Calculated properties

| formula | system | theory | remark | result |
|---|---|---|---|---|
| (10-10) face of α-quartz SiO₂ carrying 7.6 vicinal silanol groups per nm² | etch step (*O)2Si(OH)2 + H2O(g) → (*O)Si(OH)3 + *OH (H2O breaking the Si-O back bond, with a neighbouring group of the surface as the proton's relay; once the site has reacted with 1 H2O), 1.31 nm² cell | HSE06-D3(BJ)//r²SCAN+rVV10 | r2SCAN+rVV10 missed its lab check on barriers; a higher saddle may lie on the way | energy barrier from the adsorbed reactants to the transition state 1.79 eV; saddle-point energy relative to the separated-reactant asymptote 1.14 eV; Ea,rev 1.05 eV |
| unpassivated Si(111)-2×2 surface with silicon adatoms | reaction Si(SiH3)4(g) → Si(SiH3)3* + SiH3* (dissociative adsorption; Si(SiH3)3 goes to the Si adatom and SiH3 to the Si rest atom) at an adatom and the nearest rest atom (bare Si and bare Si), 1.54 nm² cell | rev-vdW-DF2//r²SCAN+rVV10 | r2SCAN+rVV10 missed its lab check on barriers | activation barrier from the adsorbed state 0.27 eV; ΔETS with reactants at infinite separation as reference -0.37 eV; Ea,rev 1.90 eV; overall barrier height, largest energy difference between any state and a later, higher one 0.27 eV |